Simulation summary

We ran PBE on Mg3Cu5O8 (space group Pm) and found that its net magnetic moment μ is 0.14 μB per atom.
When Fe4HgPb (space group P-6m2, hexagonal) is calculated with LDA (remark: doubtful), the net magnetic moment μ is 1.64 μB per atom.
When FeZrF6 (space group Fm-3m) is calculated with MS2, the net magnetic moment μ is 0.50 μB per atom.
We ran rev-vdW-DF2 on O1-CoO2 (space group P-3m1) and found that its net magnetic moment μ is 0.22 μB per atom.
We ran WC on Mg2Co (space group P6222, hexagonal) and found that its net magnetic moment μ is 0.33 μB per atom.
When RuCo5 (space group P2/m, monoclinic) (+0.5% uniaxial strain along [010]) is calculated with revPBE, the net magnetic moment μ is 1.44 μB per atom.
We ran PBE on CoFeNi6 (space group Fm-3m, cubic) and found that its net magnetic moment μ is 1.05 μB per atom.
When Ti4FeIr2Cu (space group R-3m) is calculated with PBE, the net magnetic moment μ is 0.07 μB per atom.
We ran PBEsol on La2RuAlO6 (space group I4/m, tetragonal) (+1% biaxial strain in the (001) plane) and found that its net magnetic moment μ is 0.10 μB per atom.
When vanadium monoxide (space group I-4m2, tetragonal) (on the lattice of FeO) is calculated with PBE, the net magnetic moment μ is 0.00 μB per atom.
We ran PBEsol on LaPdFeGe2 (space group F222, orthorhombic) (-2.4% biaxial strain in the (001) plane) and found that its net magnetic moment μ is 0.00 μB per atom.
When Fe3Pb2 (space group R-3m, rhombohedral) is calculated with PBEsol, the net magnetic moment μ is 1.29 μB per atom.
When iron oxychloride (space group P2/c, monoclinic) (-1% uniaxial strain along [100]) is calculated with LDA, the net magnetic moment μ is 0.00 μB per atom.
When Nb2WMoO8 (space group C2/m) is calculated with HSE06, the net magnetic moment μ is 0.12 μB per atom.
We ran PBEsol on CdMnGeO4 (space group Imma) and found that its net magnetic moment μ is 0.00 μB per atom.
When Sr2TiMoS6 (space group I4/m, tetragonal) is calculated with LAK, the net magnetic moment μ is 0.20 μB per atom.